Formula & Symmetry & System & Theory & Remark & Result & experimental value \\
\hline
V₂W₂S₅Te₃ & Cm, no. 8 & - & r²SCAN+D3(BJ) & - & DOS within ~0.4 eV of E_F 0.418 states/eV per atom & - \\
Te & C2/m, no. 12 & - & DFT-LDA & - & DOS within ~0.4 eV of E_F 0.521 states/eV per atom & - \\
NbTi3O8 & P2/m & - & vdW-DF-cx & doubtful & DOS within ~0.4 eV of E_F 0.313 states/eV per atom & - \\
NbLiS₂ & P3m1, no. 156 & - & DFT-LDA & - & DOS within ~0.4 eV of E_F 0.333 states/eV per atom & - \\
skutterudite Os₄LaSb₁₂ & - & - & AM05 & - & DOS within ~0.4 eV of E_F 0.324 states/eV per atom & - \\
MnP-type FeAs & - & - & DFT-LDA & doubtful: the average over energy may be far from the value at the Fermi level itself, and can even change the other way & DOS within ~0.4 eV of E_F 0.783 states/eV per atom & - \\
perovskite VLaO₃ & Pnma, no. 62 & +0.5% (001) biaxial strain & GGA-PBE & - & DOS within ~0.4 eV of E_F 0.494 states/eV per atom; spin polarisation near the Fermi level 97.15 %; largest atomic spin magnetic moment 1.762 μ_B; E(ε) − E(0) 0.342 meV atom⁻¹; average in-plane stress (tensile positive) 1.148 GPa & unstrained VLaO3 (Pnma): ordered moment 1.2 μB (for V) \\
TaTiHfN₃ & P3̄m1, no. 164 & - & DFT-LDA & - & DOS within ~0.4 eV of E_F 0.376 states/eV per atom & - \\
NbHf₅C₃N₃ & P3m1, no. 156 & in the unit cell of Ti₅NbC₃N₃ & r²SCAN & - & DOS within ~0.4 eV of E_F 0.206 states/eV per atom & - \\
Al₈N₅P₃ & P3m1, no. 156 & - & DFT-LDA & - & DOS within ~0.4 eV of E_F 0.061 states/eV per atom & - \\
Y₅Si₃C & P6₃/mcm, no. 193 & ε_[11̄00] = +1.2%, uniaxial & r²SCAN & doubtful: the average over energy may be far from the value at the Fermi level itself, and can even change the other way & DOS within ~0.4 eV of E_F 0.502 states/eV per atom & - \\
PTaO₄ & Cmcm, no. 63 & in the unit cell of PVO₄ & WC & - & DOS within ~0.4 eV of E_F 0.522 states/eV per atom & - \\
Co₈NbTa₃ & R3m, no. 160 & ferromagnetic & RPBE & - & DOS within ~0.4 eV of E_F 1.475 states/eV per atom; spin polarisation near the Fermi level -12.25 %; largest atomic spin magnetic moment 0.388 μ_B & - \\
VW₃S₈ & Imm2, no. 44 & - & DFT-LDA & - & DOS within ~0.4 eV of E_F 0.231 states/eV per atom & - \\
Ga₄Hg₄SSe₇ & P3m1, no. 156 & under 2 GPa pressure & rev-vdW-DF2 & - & DOS within ~0.4 eV of E_F 0.470 states/eV per atom & - \\
1T'-MoTe₂ & - & ε_[010] = +0.5%, uniaxial & DFT-LDA & - & DOS within ~0.4 eV of E_F 0.367 states/eV per atom & - \\